* methylated amorphous SiO2 (a model of SiOCH), with 2.8 Si-CH3 and 1.4 OH per nm², carrying the product of O-H* + Ru(cymene)(chd) → O-Ru(cymene)(chd·H)*, reaction Ru(cymene)(chd·H)* + H2 → Ru(chd·H)(H2)* + cymene (with further changes of bonds), 1.45 nm² periodic slab, gas held at 10 Pa: transition-state theory on rev-vdW-DF2//r²SCAN+rVV10 (remark: not checked against measurements; a lower path may exist; one patch of a glass that a learned potential made; other bonds change too; the slab may have a lower form; with estimated vibrations) lg(r_net / s⁻¹) per site, competing pathways excluded, T = 150 °C -12.4, lg(r_net / s⁻¹) per site, competing pathways excluded, T = 250 °C -9.3, lg(r_net / s⁻¹) per site, competing pathways excluded, T = 350 °C -7.2, lg(r_net / s⁻¹) per site, competing pathways excluded, T = 450 °C -5.7